amorphous indium gallium zinc oxide with an atomic ratio of In:Ga:Zn = 2:1:3, Zn atom (bonded to 4 O; 3.91 Å from the defect) at interstitial H (charge -1; as H on metal; nearest metals Zn at 1.6 Å, In at 1.9 Å, Zn at 2.4 Å, Zn at 2.5 Å and Ga at 2.9 Å) by DFT (r2SCAN) (remark: such values missed their lab check; a learned potential made the glass; usually not the lowest form at this charge) => ⁶⁷Zn quadrupolar coupling constant C_Q -13.3 MHz, asymmetry parameter of the nuclear quadrupole interaction 0.59
bilayer of PtSSe (Se-Pt-S from the bottom) on PtSSe (S-Pt-Se from the bottom) in AbC AcB stacking, atomic planes listed from the bottom, A/B/C for anions and a/b/c for cations by rev-vdW-DF2 with spin-orbit coupling (remark: not checked against measurements) => valence band maximum with respect to the top-side vacuum level, at 0.25 of the Γ→K distance -6.071 eV, fraction of the VBM state localized on layer 1 from the bottom 56 %, fraction of the VBM state localized on layer 2 from the bottom 44 %, E_CBM − E_vac(top) at 0.50 of the way from Γ to M -5.190 eV, projected weight of the lowest-energy conduction band state on layer 1 from the bottom 45 %, projected weight of the lowest-energy conduction band state on layer 2 from the bottom 55 %
OH-functionalized amorphous Ta₂O₅ at 4.7 OH/nm², etch step HCl(g) → Cl (held as an anion, near the surface but with no covalent bond to it) + H (on 1 O) (HCl splitting its H-Cl bond, starting over Ta and O), 1.27 nm² surface cell by HSE06-D3(BJ)//r2SCAN+rVV10 (remark: not checked against measurements; one patch of a glass that a learned potential made; the surface is metastable, as it has a lower form) => energy of adsorption before reaction (negative = favourable) -0.61 eV, energy of reaction (infinitely separated reactants to product) -0.83 eV, ΔE of the same dissociation, separated reactants to lowest-energy product found, bonding not necessarily as in the equation -0.95 eV
monoclinic hafnium oxide, defect pair of nitrogen incorporated on the oxygen sublattice and nitrogen incorporated on the oxygen sublattice, on O bonded to 3 Hf at 2.08 Å on average and O bonded to 3 Hf at 2.08 Å on average, magnetization 1 μB per cell at charge +3 and 2 μB per cell at charge +2, not the lowest-energy form at charge +3 by hybrid DFT (HSE06) (remark: it has rearranged away from the named sites; the spin is unsure; the host also self-traps holes; such barriers missed their lab check, and real ones can be far lower) => classical hole trapping barrier from configuration-coordinate potential energy curves, defect charge +2 before capture 0.08 eV, hole capture barrier from Marcus theory (initial charge state +2) 0.06 eV
diamond cubic Si [Fd-3m], Sb on Si's site next to interstitial Si, net spin 0 μB at charge +1 and 1 μB at charge 0, in a metastable form at charge +1 and 0 by HISS (remark: such values missed their lab check) => luminescence band width at 0 K for capture of an electron by the defect with charge +1 0.09 eV, 0 K emission peak width (FWHM) for capture of a VBM hole by the 0 charge state 0.10 eV
the reaction Ta(CH3)3Cl2* + H* → Ta(CH3)3Cl* + HCl* on N-terminated ε-TaN(10-11) by RPBE//rev-vdW-DF2 (remark: a much lower path may exist; only an estimate, as no saddle converged; a reactant or product has no intact minimum) => activation barrier from reactants adsorbed at infinite separation 2.58 eV
Al substituting for Ru at the RuAl(110)/Si-terminated 3C-SiC(111) coincidence interface, 1.64 nm² per antisite atom, 13:20 surface unit cells, rotation angle 16.1°, misfit strains of 0.8% and -1.3% taken up by SiC by DFT (r2SCAN) (remark: not checked against measurements; an idealized interface, with no sites tried inside the SiC; the host has moments that may be an artifact) => E_seg^FS, antisite from bulk RuAl to the RuAl fracture surface (negative = binding) -0.99 eV
glassy ZrO₂, one triplet O2 molecule, at one cell's bottleneck, in a ring of 4 Zr and 4 O atoms, centred 1.43 Å from the nearest atom of the undisturbed glass, closest contact O to O 2.07 Å by r2SCAN+rVV10 (remark: not checked against measurements; a learned potential made the glass; the search can miss sites where the gas takes an electron or reacts; for the intact gas, which may also react with the glass; the gas is partly an ion, which semilocal DFT favours; some of the gas's spin passes to the glass; a lower path may be missing) => permeation activation energy EP (maximum along the most favorable pathway through the glass, measured from the free gas) 3.66 eV, activation energy for diffusion, from the most stable site to the top of the easiest path through the glass 3.00 eV, ZPVE contribution to the permeation energy barrier 0.06 eV
amorphous indium gallium zinc oxide with an atomic ratio of In:Ga:Zn = 3:2:1, O atom (bonded to 2 In and 1 Ga; to 3 In and 1 Ga without the defect; 3.22 Å from the defect) at an O vacancy (charge +2; the missing O was bonded to 2 In and 1 Ga; nearest metals Ga at 2.3 Å, In at 2.5 Å, In at 2.6 Å, Zn at 2.9 Å and In at 3.1 Å) by LAK on r2SCAN geometries (remark: such values missed their lab check; a learned potential made the glass) => ¹⁷O quadrupolar coupling constant C_Q 4.19 MHz
hydroxylated α-quartz SiO₂(0001) (9.7 geminal OH/nm²), C atom (bonded to 2 H, and to O and Si of the surface) of intact adsorbed CH2, adsorbate coverage of 0.70 per nm² by r2SCAN+rVV10 (remark: at best metastable, as a reacted form is lower) => bond length d(C-H) 1.09 Å, adsorbate–substrate bond distance d(C–O) 1.58 Å, adsorbate–substrate bond distance d(C–Si) 2.06 Å, height h above the top non-H atom of the adsorbate-free slab -0.2 Å
amorphous In-Ga-Zn oxide (In:Ga:Zn = 1:2:1), Zn atom (bonded to 4 O; 1.86 Å from the defect) at an O vacancy (charge 0; the missing O was bonded to 1 In and 2 Zn; nearest metals Zn at 1.6 Å, In at 1.6 Å, Zn at 1.9 Å, Ga at 3.4 Å and Ga at 3.6 Å) by DFT (r2SCAN) (remark: such values missed their lab check; a learned potential made the glass) => ⁶⁷Zn quadrupolar coupling constant C_Q -21.5 MHz, asymmetry parameter of the nuclear quadrupole interaction 0.65
the reaction SiH2I2* → SiH2I* + I* on Si-terminated tetragonal WSi2(112) precovered with 5.6 I per nm², 1.24 nm² cell by rev-vdW-DF2 (remark: the layer has a lower arrangement that the search missed; the surface itself rearranges; the layer rearranges into a higher form than its reference, and a lower one may exist; may include a further rebuilding of the surface) => TS Si···I distance (bond cleavage) 2.82 Å, magnitude of the imaginary frequency at the transition state in the rigid-slab approximation 190 1/cm, q_ads(TS), net Bader charge -0.12 e, ZPE difference between transition state and initial state -0.04 eV
pristine Cu(111) surface, reaction SiCl4 → SiCl3* + Cl* (dissociative adsorption), 0.88 nm² surface cell by transition-state theory on RPBE//r2SCAN+rVV10 (remark: r2SCAN+rVV10 missed its lab check on barriers) => log10 of the reaction rate per free site in s⁻¹ from the gas at 1 Torr and 100 °C -21.6, log10 of the reaction rate per free site in s⁻¹ from the gas at 1 Torr and 200 °C -16.5, log10 of the reaction rate per free site in s⁻¹ from the gas at 1 Torr and 300 °C -13.2, log10 of the reaction rate per free site in s⁻¹ from the gas at 1 Torr and 400 °C -10.8
H₂O on the Ru(0001) surface at a 2,4-dimethylpentadienyl precoverage of 1.3 nm⁻², 1.59 nm² cell, dmpd: 2,4-dimethylpentadienyl by rev-vdW-DF2 (remark: this method missed its lab check on clean surfaces) => energy of adsorption (negative = exothermic) -0.52 eV
CH₃CH(CH₃)OH* dissociation to CH₃CH(CH₂)OH* + H* on CH₂CHCH₂/Rh(111) with 3.0 CH₂CHCH₂ species/nm², surface cell area 1.01 nm² by harmonic transition-state theory on rev-vdW-DF2 (remark: this method missed its lab check on clean surfaces' barriers; any barrier to entering the layer is left out; may be too fast, as any rise to the separated fragments isn't counted) => log10 γ (reaction probability per gas-phase collision with the surface, no blocking by the layer, 300 °C) -4.6
fragmentation of surface-bound CH₂C(CH₂)NCHCH into CH₂C(CH₂)N and C₂H₂ adsorbates on NiSi(010) (Ni and Si in the terminating layer, unit cell edges b < a < c) by harmonic transition-state theory on rev-vdW-DF2 (remark: this method missed its lab check on barriers) => log10(k1/s⁻¹), forward step, T = 200 °C 4.7, log10(k1/s⁻¹), forward step, T = 300 °C 6.0, log10(k1/s⁻¹), forward step, T = 400 °C 7.0, log10(k_rev/s⁻¹) at 300 °C, per site at unit coverages 4.0
4H-SiC(0001̄) with one H per top C atom, after an uptake of 8.1 H nm⁻², reaction H(g) → H(surface), 0.98 nm² surface cell by r2SCAN+rVV10 (remark: this method missed its lab check on metals; a rebuilt layer, which a real surface needn't reach; on the hexagonally stacked one of this polytype's two terraces) => mean energy change of the reaction on going from zero to this coverage -2.20 eV
O overlayer of adatoms on Al-terminated NiAl(100), surface cell area 1.0 nm² by r2SCAN+rVV10//rev-vdW-DF2 (remark: not checked against measurements; the surface itself rearranges; may be far too high, as forms that rebuild the surface were set aside) => mean reaction energy per adsorbate for forming the adlayer from O₂(g), at 8.0 nm⁻² -4.72 eV
2H-tungsten disulfide, nitrogen incorporated on the sulfur sublattice, 2H polytype, at the measured lattice, charge 0, C3v symmetry, local vibrational mode: the 2nd highest of 3, 2-fold degenerate by RPBE => ω_harm 582 1/cm
AlN(0001), with three F for every four top Al atoms, surface Al atom (bonded to 3 N and F; 1.8 Å below the adsorbate-free surface's top heavy atom) beside intact adsorbed HCl, coverage 1.00 per nm² by r2SCAN+rVV10 (remark: the slab has an unscreened polarization field; at best metastable, as a reacted form is lower; a bond of the surface opens) => smallest bond length d(Al–N) 1.86 Å, maximum Al–N bond length 1.93 Å, bond length d(Al-F) 1.97 Å
hexagonal La₂O₃(0001) with no adsorbates, etch step *OH + *OH → *O + H2O(g) (H2O forming from OH and a neighbouring OH; once the site has reacted with 2 HF), 1.20 nm² surface cell by HSE06-D3(BJ)//r2SCAN+rVV10 (remark: not checked against measurements; other bonds change too) => desorption energy of the gas-phase product 0.79 eV
(100)-oriented Si₀.₅Ge₀.₅ with a bare surface (tilted dimers, p(2×2) superstructure), C atom (in C6H18N3Sn; bonded to 3 H and N; one of 6 alike) of reacted Sn(NMe2)4 (split into C6H18N3Sn (on Ge and Si) and C2H6N (on Si)), adsorbate coverage of 0.82 per nm² by HSE06 ΔSCF on r2SCAN+rVV10 geometries (remark: not checked against measurements; one random arrangement of the alloy; other products may be lower) => C 1s core-electron binding energy shift (ΔCEBE) relative to C attached to 3 H and one N in gaseous Sn(N(CH3)2)4 -0.54 eV
cubic yttrium oxide, iron incorporated on the yttrium sublattice, charge +2, spin 3/2, on the Y site with 6 O at a mean 2.28 Å, about S6 symmetry, nucleus: Y with 6 O at 2.21 to 2.42 Å, 3.47 Å from the atom with the most spin, mean of 6 alike by hybrid DFT (HSE06) => net spin within the atom's Voronoi cell 0.004 electrons, s contribution to the site's PAW-sphere spin magnetisation 0.001 electrons, p-orbital spin population in the atom's PAW sphere 0.004 electrons, d-projected spin magnetization within the atom's PAW sphere 0.003 electrons
gas-phase protolysis TiH(CH3)Cp2 + H2 → TiH2Cp2 + CH4 by transition-state theory with Eckart tunneling on ωB97M-V//ωB97X-D3(BJ) (remark: this method missed its lab check on rates; part of the path wasn't followed, so the barrier may be higher) => decadic logarithm of the reaction rate constant in cm³ per molecule per second at 100 °C in the high-pressure limit -20.1, decadic logarithm of the reaction rate constant in cm³ per molecule per second at 200 °C in the high-pressure limit -18.7, decadic logarithm of the reaction rate constant in cm³ per molecule per second at 300 °C in the high-pressure limit -17.8, decadic logarithm of the reaction rate constant in cm³ per molecule per second at 400 °C in the high-pressure limit -17.2